CoH(PF3)4 adsorbed on the mixed cobalt/silicon-terminated (100) face of CoSi already covered with 5.1 phosphorus atoms per square nanometer, A = 1.56 nm² by rev-vdW-DF2 => longest Co-P bond length within the adsorbate 2.08 Å, longest F-P bond length within the adsorbate 1.58 Å, Co-H bond length within the adsorbate 1.50 Å
CoH(PF3)4(ads) on CoSi2(110) with Co/Si termination by rev-vdW-DF2 => longest Co-P bond length within the adsorbate 2.08 Å, longest F-P bond length within the adsorbate 1.58 Å, Co-H bond length within the adsorbate 1.50 Å